First-principles data

Within r2SCAN, hafnium at the yttrium position in cubic Y₂O₃ in Ia3̄, No. 206 (-1 charge state, on the yttrium site with 6 oxygen neighbors between 2.25 and 2.33 Å) (remark: such values missed their lab check, which had only other elements) is found to have a mean initial-state Y 3d binding energy shift of 2 atoms at 3.8 Å from the defect centre, relative to the pristine crystal of -0.20 eV and a ΔEB(Y 3d) w.r.t. perfect bulk (initial-state approx., 1 atom, 4.4 Å from defect center) of -0.33 eV.